First-principles data

Formula  Case  Functional  Remark  Result
near-interface Si dangling-bond defect backed by one Si and two O in SiO2 on Si(001) (model 2)  0.9 Å into the amorphous SiO2 from interface 1, total charge 0, reaction: Si• + H2 → Si-H + H  RPBE + transition-state theory with a kT/h prefactor  one path at one site in one model; the same calculation in HSE06 missed its lab check  log10 of the forward rate constant (s⁻¹) from the ZPE-corrected barrier at 125 °C 0.7; log10 of the forward rate constant (s⁻¹) from the ZPE-corrected barrier at 400 °C 5.9
Si dangling bond with threefold C back-bonding near the nitrided SiO2/4H-SiC interfaces on the polar c-plane faces  0.7 Å into the 4H-SiC from interface 1, the Si face, (0001), of 4H-SiC against nitrided SiO2, total charge 0, reaction: Si• + H2O → Si-OH + H  HSE06 + transition-state theory with a kT/h prefactor  one path at one site in one model; the bonds that change differ from those named; not checked against measurements  log10 of the forward rate constant (s⁻¹) from the ZPE-corrected barrier at 125 °C 3.3; log10 of the forward rate constant (s⁻¹) from the ZPE-corrected barrier at 400 °C 7.4; common logarithm of the zero-point-corrected back-reaction rate in s⁻¹ at 125 °C 2.1; common logarithm of the zero-point-corrected back-reaction rate in s⁻¹ at 400 °C 6.8
regular Si-O bond near the interface of SiO2 on Si0.75Ge0.25(001) strained to Si  0.6 Å into the Si0.75Ge0.25 from interface 1, total charge 0, reaction: Si-O + H2 → Si-H + H-O  HISS + transition-state theory with a kT/h prefactor  one path at one site in one model; the reactants have a lower arrangement; not checked against measurements  log10 of the forward rate constant (s⁻¹) from the ZPE-corrected barrier at 125 °C -17.9; log10 of the forward rate constant (s⁻¹) from the ZPE-corrected barrier at 400 °C -5.1
trivalent Si center back-bonded to two Si atoms and one O atom near the interface of Si(001)/SiO2/HfO2  0.6 Å into the Si from interface 1, the upper (001) face of Si against SiO2, total charge 0, reaction: Si-H → H in one of that atom's back bonds  RPBE + transition-state theory with a kT/h prefactor  one path at one site in one model; the same calculation in HSE06 missed its lab check  log10 of the forward rate constant (s⁻¹) from the ZPE-corrected barrier at 125 °C -12.0; log10 of the forward rate constant (s⁻¹) from the ZPE-corrected barrier at 400 °C -1.6